α-quartz SiO2 (P3_221, no. 154), Y substitutional on Si, charge 0, spin 1/2, about C1 symmetry, nucleus: Si with 4 O at 1.60 to 1.67 Å, 1.67 Å from the atom with the most spin by HSE06 (remark: the isotropic part lacks core polarization) → ²⁹Si Fermi contact term 38.7 MHz, ²⁹Si dipolar hyperfine coupling T (A∥ = a_iso + 2T) -0.91 MHz